DFT results

## Al_Hf defect near the interface between amorphous HfO2 and the amorphous Al2O3 beneath it, 5.5 Å into the amorphous HfO2 from interface 2, at a site bonded to 6 O
hybrid DFT (HSE06) results
remark: one site in one model; a metastable level; the glass itself may hold the carrier; this method missed its lab check; includes rebonding
vertical trap level E_T − E_V(a-HfO2) for charge 0 → -1: 2.43 eV
Franck-Condon shift in the final state of the 0 → -1 charge transition: 1.61 eV
mass-weighted structural difference between the equilibrium geometries in charge states 0 and -1: 8.7 amu^½ Å